W5Si3 (space group I4/mcm), antisite tungsten on the silicon sublattice (WSi), Si 4a site by RPBE + defect scattering theory (remark: not checked against measurements; spin-orbit coupling would change it) => isotropic average of the dilute-limit defect resistivity per at.% 43.2 μΩ cm per at.%
Hf2Si (space group I4/mcm), C on Si's site by r2SCAN + defect scattering theory (remark: not checked against measurements) => isotropic average of the dilute-limit defect resistivity per at.% 6.96 μΩ cm per at.%, Δρ0,a/c in the dilute limit 7.95 μΩ cm per at.%, Δρ0,c per at.% in the dilute limit 4.99 μΩ cm per at.%
TiSi2 (space group Fddd), Pt on Si's site, with a the shortest axis and c the longest by LAK + defect scattering theory (remark: not checked against measurements) => isotropic average of the dilute-limit defect resistivity per at.% 32.4 μΩ cm per at.%
Pt2Si (space group I4/mmm), substitutional N (N_Si) in the off-centre configuration by r2SCAN + defect scattering theory (remark: not checked against measurements; spin-orbit coupling would change it) => isotropic average of the dilute-limit defect resistivity per at.% 11.5 μΩ cm per at.%, Δρ0,a/c in the dilute limit 14.8 μΩ cm per at.%, Δρ0,c per at.% in the dilute limit 4.97 μΩ cm per at.%